DFT results

HSE06 with spin–orbit coupling predicts that electrons in the conduction band of CaIr2P2 [P3_221, no. 154] has a largest ratio of power factor to scattering time at 300 K of 14 ×10¹⁰ W/(m K² s), a largest ratio of power factor to scattering time at 600 K of 36 ×10¹⁰ W/(m K² s) and a largest ratio of power factor to scattering time at 900 K of 50 ×10¹⁰ W/(m K² s). HSE06 with spin–orbit coupling predicts that free holes in Rb3CuO2 [P2_1/c, no. 14] (remark: The holes are so heavy that they may hop rather than move in bands, which the calculation assumes) has a Seebeck coefficient α for a doping density of 1e+18/cm³ at 600 K of 832 μV K⁻¹, a Seebeck coefficient α for a doping density of 1e+19/cm³ at 600 K of 633 μV K⁻¹, a Seebeck coefficient α for a doping density of 1e+20/cm³ at 600 K of 435 μV K⁻¹ and a Seebeck coefficient α for a doping density of 1e+21/cm³ at 600 K of 237 μV K⁻¹. r²SCAN+rVV10 predicts that Bi2Se2S [R3m, no. 160] has a formation energy of -0.42 eV per atom. r²SCAN predicts that Pb3Zr2TiO9 [Cm, no. 8] has a position of the strongest Raman peak of 144 1/cm, a percent of the area under the Raman spectrum due to the strongest band of 12, a scattering efficiency of the most intense Raman band of 240 ×10⁻⁹ per cm per sr, a Raman scattering efficiency integrated over the whole spectrum of 2000 ×10⁻⁹ per cm per sr and a mean ε∞ of 5.71. r²SCAN+U gives Mn2Te3O8 [C2/c] a formation energy of -1.51 eV per atom. r²SCAN predicts that SrPdF4 [I4/mcm, no. 140] has a max. phonon frequency of 564 1/cm, a maximum ωLO(Γ) of 561 1/cm, an average phonon frequency ⟨ω⟩ of 246 1/cm, a Debye temperature ΘD based on the mean phonon frequency ⟨ω⟩ of 472 K, a largest gap in the vibrational density of states (VDOS) of 84 1/cm and a vibrational zero-point energy of 45.8 meV per atom. r²SCAN gives CaAg2V4O12 [P4/nbm, no. 125] (at 600 K) a phonon frequency at 50% of cumulative κ_lat (grain size 100 nm) of 57 1/cm and a phonon frequency at 90% of cumulative κ_lat (grain size 100 nm) of 779 1/cm. r²SCAN with spin–orbit coupling gives electrons in the conduction band of YPdAs [Pnma, no. 62] (remark: The undoped crystal's own electrons and holes change the coefficient by 10 μV/K or more up to 10¹⁹ per cm³ at 300 K, up to 10²⁰ at 600 K and up to 10²⁰ at 900 K, and the second set's often at heavier doping and lower temperature too. Those values hang on the gap, and on giving electrons and holes the same relaxation time. r2SCAN can close a real gap. HSE06 gives these bands a gap of 0.02 eV) a peak τ-scaled power factor σS²/τ at 300 K under the constraint abs(S) ≥ 100 μV K⁻¹ of 18 ×10¹⁰ W/(m K² s). r²SCAN with spin–orbit coupling predicts that holes in CaLaAgF6 [P3] (remark: The holes are so heavy that they may hop rather than move in bands, which the calculation assumes) has a Seebeck coefficient α for a doping density of 1e+18/cm³ at 300 K of 768 μV K⁻¹, a Seebeck coefficient α for a doping density of 1e+19/cm³ at 300 K of 570 μV K⁻¹, a Seebeck coefficient α for a doping density of 1e+20/cm³ at 300 K of 372 μV K⁻¹ and a Seebeck coefficient α for a doping density of 1e+21/cm³ at 300 K of 180 μV K⁻¹. HSE06 with spin–orbit coupling predicts that electrons in the conduction band of anti-K2NiF4-type Ba4Bi2O has a peak τ-scaled power factor σS²/τ at 600 K under the constraint abs(S) ≥ 100 μV K⁻¹ of 6.1 ×10¹⁰ W/(m K² s) and a peak τ-scaled power factor σS²/τ at 900 K under the constraint abs(S) ≥ 100 μV K⁻¹ of 12 ×10¹⁰ W/(m K² s). r²SCAN gives CaCuMg14O16 [Pmmm, no. 47] (at 600 K) a lattice thermal conductivity along the a axis of 9.2 W/(m·K), a LTC along the b-axis of 9.4 W/(m·K) and a lattice thermal conductivity along [001] of 8.3 W/(m·K). r²SCAN+U+rVV10 and HSE06 predicts that Cs3W2Cl9 [P63/mmc] has a low-frequency dielectric constant of 5.3. HSE06 with spin–orbit coupling gives electrons in the conduction band of Cs2TlBiF6 [Fm-3m, no. 225] a largest ratio of power factor to scattering time at 300 K of 2.7 ×10¹⁰ W/(m K² s), a largest ratio of power factor to scattering time at 600 K of 7.3 ×10¹⁰ W/(m K² s) and a largest ratio of power factor to scattering time at 900 K of 13 ×10¹⁰ W/(m K² s). r²SCAN with spin–orbit coupling predicts that electrons in the conduction band of TaO(PO4) [Pnma, no. 62] has a Seebeck coefficient α for a doping density of 1e+18/cm³ at 600 K of -709 μV K⁻¹, a Seebeck coefficient α for a doping density of 1e+19/cm³ at 600 K of -510 μV K⁻¹, a Seebeck coefficient α for a doping density of 1e+20/cm³ at 600 K of -313 μV K⁻¹ and a Seebeck coefficient α for a doping density of 1e+21/cm³ at 600 K of -110 μV K⁻¹. r²SCAN predicts that Ba2YAg5S6 [C2/m] (at 300 K) has an intragrain lattice thermal conductivity along a for a grain size of 100 nm of 0.48 W/(m·K), a κL along b in a single 100 nm grain of 0.74 W/(m·K) and a lattice thermal conductivity along the c axis within a single 100 nm grain of 0.45 W/(m·K). r²SCAN gives CaHgO2 [R-3m] (at 600 K) an intragrain lattice thermal conductivity along a for a grain size of 100 nm of 5.2 W/(m·K), a κL along b in a single 100 nm grain of 5.2 W/(m·K) and a lattice thermal conductivity along the c axis within a single 100 nm grain of 6.7 W/(m·K). HSE06 with spin–orbit coupling predicts that holes in Li2NiO2 [Immm] has a Seebeck coefficient α for a doping density of 1e+18/cm³ at 900 K of 882 μV K⁻¹, a Seebeck coefficient α for a doping density of 1e+19/cm³ at 900 K of 684 μV K⁻¹, a Seebeck coefficient α for a doping density of 1e+20/cm³ at 900 K of 486 μV K⁻¹ and a Seebeck coefficient α for a doping density of 1e+21/cm³ at 900 K of 290 μV K⁻¹. r²SCAN gives Tl2Cu2NpS4 [C2/m, no. 12] (at 300 K) a lattice thermal conductivity along the a axis of 0.78 W/(m·K), a LTC along the b-axis of 0.91 W/(m·K) and a lattice thermal conductivity along [001] of 0.37 W/(m·K). r²SCAN predicts that CuZn2AlS4 [I-42m, no. 121] has a centre of the most intense infrared absorption band of 432 1/cm, a maximum IR mode intensity of 836 km/mol, a total intensity of the IR-active modes of 2398 km/mol and a highest LO frequency of the IR-active modes of 468 1/cm. r²SCAN predicts that carobbiite (KF) has a first moment of the normalized potassium partial phonon density of states of 140 1/cm and a first moment of the normalized fluorine partial phonon density of states of 192 1/cm. r²SCAN gives Ca2AlTaO6 [P21/c] a vibrational free energy at 50 K of 69 meV per atom, a vibrational free energy at 100 K of 68 meV per atom, a vibrational free energy at 200 K of 61 meV per atom, a vibrational free energy at 298 K of 46 meV per atom, a vibrational free energy at 600 K of -35 meV per atom and a vibrational free energy at 1000 K of -197 meV per atom. r²SCAN+U+rVV10 predicts that CsMnCl3 [R-3m, no. 166] has a one-dimensional rms displacement of Cs atoms at 0 K of 0.051 angstrom, a one-dimensional rms displacement of Mn atoms at 0 K of 0.051 angstrom and a one-dimensional rms displacement of Cl atoms at 0 K of 0.063 angstrom. r²SCAN gives Li4TaO5 [I4/m, no. 87] (remark: has imaginary modes; without LO-TO splitting) a highest optical phonon frequency at Γ of 721 1/cm. r²SCAN+rVV10 gives Ge3SeS2 [P2_1/m, no. 11] an atomic volume of 21.7 A^3/atom.